{"compound": "DyPtSb", "space_group": "I-4m2", "system": "-1% uniaxial strain along [001]", "method": "PBEsol+SOC", "computed energy band gap [eV]": 0.00}
{"compound": "ScSbSe₃", "space_group": "P2₁/m, no. 11", "method": "LDA", "remark": "doubtful: it includes the strain energy of another functional's geometry", "E_f [eV per atom]": -0.96}
{"compound": "ordered Ta₀.₂₅Nb₀.₇₅Ni₂Cu", "space_group": "Fmm2, no. 42", "method": "LDA", "mean density of states in a window of roughly ±0.4 eV centred on E_F [states/eV per atom]": 0.636}
{"compound": "RuZrTaN₂", "space_group": "R3m, no. 160", "method": "r2SCAN", "mean density of states in a window of roughly ±0.2 eV centred on E_F [states/eV per atom]": 0.560}
{"compound": "SnCd₄SeTe₄", "space_group": "I4/mmm, no. 139", "method": "PET-MAD-S 1.6 (machine-learned potential)", "remark": "without LO-TO splitting", "highest optical phonon frequency at Γ [cm-1]": 130}
{"compound": "Li2HgSiSeTe3", "space_group": "P1", "method": "PBEsol", "computed energy band gap [eV]": 0.87}
{"compound": "Cd3GeO", "space_group": "Pm-3m", "system": "on the lattice of Ca3GeO", "method": "HSE06", "mean density of states in a window of roughly ±0.2 eV centred on E_F [states/eV per atom]": 0.316}
{"compound": "Ag₃Au₃In₂", "space_group": "C2, no. 5", "method": "WC", "remark": "doubtful", "mean density of states in a window of roughly ±0.4 eV centred on E_F [states/eV per atom]": 0.317}
{"compound": "Rb₄AuI₂Cl", "space_group": "P2/m, no. 10", "method": "PBEsol", "computed energy band gap [eV]": 3.39}
{"compound": "NaZnBiSb", "space_group": "I4/mmm, no. 139", "method": "PET-OMat-S (machine-learned potential)", "remark": "without LO-TO splitting", "highest optical phonon frequency at Γ [cm-1]": 159}
{"compound": "Ag7Pb3", "space_group": "C2/m", "system": "at 2.5 GPa", "method": "HSE06", "mean density of states in a window of roughly ±0.2 eV centred on E_F [states/eV per atom]": 0.274}
{"compound": "Mn₄P₃", "space_group": "C2/m, no. 12", "system": "pressurized to 6 GPa", "method": "PBEsol", "remark": "doubtful: the cells may be in different spin or electronic states, so their differences needn't come from the stated change", "mean density of states in a window of roughly ±0.4 eV centred on E_F [states/eV per atom]": 0.868, "spin polarization near the Fermi level [%]": 9.55, "largest single-site spin moment (m_max) [μ_B]": 1.761}
{"compound": "C20H17N3O3", "space_group": "P1", "method": "CAM-B3LYP", "computed lowest direct bandgap [eV]": 6.960}
{"compound": "Ta₃Pt₄Cu", "space_group": "Pmmm, no. 47", "method": "r2SCAN", "computed energy band gap [eV]": 0.00}
{"compound": "In4AlP4Sb", "space_group": "Imm2", "system": "+1.5% biaxial strain in the (001) plane", "method": "PBEsol", "mean atomic volume [A^3/atom]": 26.2}
{"compound": "BeHgZn₂Se₄", "space_group": "R3m, no. 160", "system": "+2% [0001] uniaxial strain", "method": "PBEsol", "remark": "doubtful: the gap is so narrow that the bands may be inverted", "hole effective mass (harmonic mean over directions) [mₑ]": 0.142}
{"compound": "Bi₄Zr₃O₁₂", "space_group": "I4/mmm, no. 139", "method": "MACE-MPA-0+D3(BJ) (machine-learned potential)", "lowest zone-centre optic mode frequency (negative when imaginary) [cm-1]": -198.2}
{"compound": "In₂O₃", "space_group": "Cmc2₁, no. 36", "system": "under biaxial strain of +3% in the (001) plane, other dimensions fixed", "method": "r2SCAN", "effective mass of electrons [mₑ]": 0.27, "observed": "unstrained In2O3 (Ia-3): electron mass 0.3 m_e (density-of-states)"}
{"compound": "Ga₃AsBi₂", "space_group": "P4/mmm, no. 123", "method": "HSE06", "mean density of states in a window of roughly ±0.2 eV centred on E_F [states/eV per atom]": 0.421}
{"compound": "CaLaNi2Si4", "space_group": "Amm2", "method": "PET-OMat-S (machine-learned potential)", "bulk elastic modulus [GPa]": 99}
{"compound": "ordered GaAs₀.₅P₀.₅", "space_group": "Pmc2₁, no. 26", "method": "GAM", "mean atomic volume [A^3/atom]": 22.7}
{"compound": "WIr4Ag3", "space_group": "I4/mmm", "method": "PBEsol", "remark": "without LO-TO splitting", "highest optical phonon frequency at Γ [cm-1]": 220}
{"compound": "Mg₂ZrCu", "space_group": "P4/mmm, no. 123", "method": "PBEsol", "mean atomic volume [A^3/atom]": 18.3}
{"compound": "TlCrO₂Cl₂", "space_group": "Pmm2, no. 25", "system": "ferromagnetic configuration", "method": "PBE0", "computed energy band gap [eV]": 3.31}